Simulation summary

formula & space group & case & method & remark & isotropic hyperfine constant a(²⁹Si) [MHz] & ²⁹Si dipolar hyperfine coupling T (A∥ = a$_{iso}$ + 2T) [MHz] \\
\hline
diamond cubic Si & Fd-3m & Te on Si's site next to a vacancy of Si, charge +1, spin 1/2, about Cs symmetry, nucleus: Si with 4 Si at 2.34 to 2.38 Å, 5.94 Å from the atom with the most spin, mean of 2 alike & r²SCAN on HSE06 geometries & the isotropic part lacks core polarization & -17.2 & -3.20 \\